Computed values

Task: estimate the TASK result for zinc substituting for hafnium near the interface of amorphous HfO$_2$ on amorphous In$_3$GaZn$_2$O$_8$ (within a-HfO$_2$, 2.5 Å beyond interface 2, first shell of 7 O) (remark: one site in one model; includes a wider rearrangement of the stack; involves a charge at which the stack's own anions bond to each other; the same calculation in HSE06 missed its lab check).
Answer: effective electron correlation energy, U_eff, of the defect in charge state -1 -0.62 eV